## Co3NiFe4 [Im-3m, #229], -1.5% axial strain in the [001] direction
DFT-PBE results
volume: 11.5 Å³ per atom

## ordered Sn0.25Ge0.25Si0.5O2 [Pm, #6], -2.25% (100) biaxial strain
DFT-PBEsol results
volume: 9.1 Å³ per atom